Q: What does r2SCAN on r2SCAN+rVV10 geometries give for a substrate-free Hf0.5Zr0.5O2 film with a thickness of 5 cation layers, cut parallel to the (111) plane of the polar Pca21 crystal (polar along c, Hf and Zr ordered in alternate layers, positive face carrying 2 extra OH⁻ and negative face 2 extra H⁺ per 45 Å²) (remark: not checked against measurements; includes the effect of the field from its faces' net charge; it may have no barrier to the lower form; only metastable)?
A: The slab energy in excess of the bulk crystal and free H2O at 0 K, divided by the total area of both surfaces is 0.798 J m-2, the energy with respect to the bulk monoclinic (P21/c) phase and isolated H2O at 0 K is 280.8 meV per cation and the reaction energy ΔE per +/− charge pair deposited on the surfaces of the adsorbate-free slab, with H2O as reactant (negative if downhill) is -1.743 eV.